Relaxed structures from a DFT study of the reaction Si3H8* → SiH3SiHSiH3* + H* on Si-terminated MnP-type RhSi(011) (axes b < a < c) precovered with 4.4 CH2CHCH2 per nm²

They can include metastable forms and reference structures, such as a clean host or a free molecule. Learned potentials proposed many of the starting structures, and made any amorphous part.

A slab (C21H35Rh48Si48), relaxed in rev-vdW-DF2 with the first 48 atoms held:
152
Lattice="13.2151 0 0 -5.5688 11.9845 0 0 0 27.5" pbc="T T F"
Si 12.645 1.027 6
Si 5.431 1.414 6
Si 7.949 4.023 6
Si 0.735 4.41 6
Si 3.253 7.019 6
Si 9.255 7.406 6
Si -1.443 10.016 6
Si 4.559 10.403 6
Rh 10.353 0.718 6.726
Rh 1.421 2.201 6.726
Rh 5.657 3.714 6.726
Rh 9.94 5.197 6.726
Rh 0.961 6.71 6.726
Rh 5.244 8.194 6.726
Rh -3.735 9.707 6.726
Rh 0.548 11.19 6.726
Rh 3.475 0.243 6.992
Rh 7.711 1.756 6.992
Rh -1.221 3.239 6.992
Rh 3.015 4.752 6.992
Rh 7.298 6.235 6.992
Rh -1.681 7.748 6.992
Rh 2.602 9.231 6.992
Rh 6.838 10.744 6.992
Si 3.701 2.543 7.718
Si 9.702 2.93 7.718
Si -0.995 5.539 7.718
Si 5.006 5.926 7.718
Si 7.524 8.535 7.718
Si 0.31 8.922 7.718
Si 2.828 11.531 7.718
Si -4.386 11.918 7.718
Si 0.161 2.173 8.795
Si 6.162 2.559 8.795
Si 8.68 5.169 8.795
Si 1.466 5.556 8.795
Si 3.984 8.165 8.795
Si -3.23 8.552 8.795
Si -0.712 11.161 8.795
Si 5.289 11.548 8.795
Rh 6.848 0.35 9.521
Rh 11.084 1.863 9.521
Rh 2.152 3.346 9.521
Rh 6.388 4.859 9.521
Rh -2.544 6.343 9.521
Rh 1.692 7.856 9.521
Rh 5.975 9.339 9.521
Rh -3.004 10.852 9.521
Rh 4.244 1.407 9.748
Rh 3.739 5.933 9.692
Rh 8.047 7.376 9.749
Rh 3.361 10.383 9.707
Rh 7.566 11.925 9.702
Rh 8.457 2.963 9.754
Rh -0.445 4.418 9.751
Rh -0.935 8.957 9.799
Si 9.117 0.732 10.442
Si 4.407 3.731 10.439
Si 1.923 1.083 10.49
Si 10.489 4.073 10.498
Si 5.764 7.067 10.488
Si 8.241 9.711 10.457
Si 1.077 10.069 10.501
Si -0.278 6.711 10.559
Si 9.494 6.4 11.647
Si 5.646 0.353 11.676
Si 11.635 0.836 11.702
Si 0.912 3.396 11.701
Si 6.897 3.768 11.679
Si 2.215 6.77 11.663
Si 4.756 9.376 11.667
Si -2.466 9.752 11.739
Rh 2.996 4.53 12.129
Rh 6.82 10.576 12.139
Rh 3.268 0.122 12.179
Rh 7.698 1.543 12.174
Rh -1.431 3.17 12.247
Rh 2.427 9.137 12.183
Rh -1.69 7.544 12.294
Rh 4.957 2.497 12.408
Rh 7.17 6.105 12.374
Rh 4.49 7.09 12.406
Rh 8.775 8.571 12.412
Rh 4.143 11.566 12.358
Rh 0.668 1.125 12.462
Rh 9.108 4.105 12.474
Rh 0.304 5.529 12.611
Rh -0.22 10.104 12.575
Si 2.677 2.3 13.221
Si 5.135 4.895 13.212
Si 6.433 8.379 13.242
Si 1.948 11.3 13.211
Si 9.895 1.89 13.281
Si -2.01 5.319 13.269
Si 0.561 7.94 13.287
Si -4.282 10.879 13.297
C 7.987 6.097 14.431
H 4.363 0.05 14.512
C 8.921 4.984 14.513
H 2.342 5.705 14.502
H 8.468 7.062 14.636
C -1 10.968 14.623
C 4.801 2.77 14.681
C 1.285 5.885 14.729
H 0.788 3.774 14.76
H -1.844 10.323 14.823
H 5.502 1.944 14.856
H 8.476 4.037 14.862
C 0.432 4.8 14.857
H 11.845 0.238 15.015
C 3.362 2.487 15.021
C 5.323 4.132 14.98
C 10.325 5.264 14.978
H 7.071 5.985 15.02
H 3.82 8.503 14.972
C 0.251 10.531 15.014
C 0.903 7.289 15.076
C 6.009 8.692 15.103
C 1.472 11.365 15.079
C 10.127 1.585 15.187
H 5.988 9.795 15.173
C -4.165 10.777 15.232
H 6.388 4.107 15.251
H -3.023 8.864 15.28
H 6.852 0.416 15.401
H 9.412 0.783 15.436
H -0.501 4.923 15.404
H 0.327 9.516 15.4
C 11.517 1.163 15.506
H 10.726 4.407 15.541
C 4.697 8.12 15.513
H -3.462 11.57 15.542
H 3.233 1.551 15.587
H 2.887 3.311 15.575
H -2.796 6.18 15.585
H 1.7 7.828 15.609
H 8.063 11.082 15.621
H 4.756 4.68 15.748
H -0.027 7.316 15.669
H 6.826 8.336 15.747
H 2.26 10.918 15.702
H 9.839 2.483 15.759
C -3.768 9.457 15.828
C -0.828 1.825 16.28
H 0.187 1.456 16.44
C 4.524 7.196 16.469
H 3.536 6.808 16.723
H -1.101 2.754 16.788
H 5.371 6.803 17.04
C 8.952 8.946 16.961
H 9.286 7.978 17.341
H 8.196 9.475 17.547
